With r2SCAN, we obtain for the Cl_O defect in a-In-Ga-O (In/Ga = 1/5) (remark: a learned potential made the glass; not checked against measurements) a σ(ΔE_rxn) over sites for filling V_O from ½Cl2 (q = 0 → +1, EF = EC) of 0.46 eV.

With HSE06, we obtain for a-InGaZnO (In:Ga:Zn = 10:1:1) with one O atom replaced by Cl (remark: a learned potential made the glass; not checked against measurements; the sites that gave a value needn't be typical) a σ(ΔE_rxn) over sites for filling V_O from ½Cl2 (q = 0 → +1, EF = EC) of 0.94 eV and a σ(ΔE_rxn) over sites for filling V_O from ½Cl2 (q = +2 → +1, EF = EC) of 0.28 eV.

With HSE06, we obtain for the Cl_O defect in a-In-Ga-O (In/Ga = 3/1) (remark: a learned potential made the glass; not checked against measurements) a σ(ΔE_rxn) over sites for filling V_O from ½Cl2 (q = +2 → +1, EF = EC) of 0.61 eV.

Calculations on a-InGaZnO (In:Ga:Zn = 2:3:1) with one O atom replaced by Cl with HSE06 (relaxed in HSE06) (remark: a learned potential made the glass; not checked against measurements; the sites that gave a value needn't be typical) yield a σ(ΔE_rxn) over sites for filling V_O from ½Cl2 (q = +2 → +1, EF = EC) of 0.49 eV.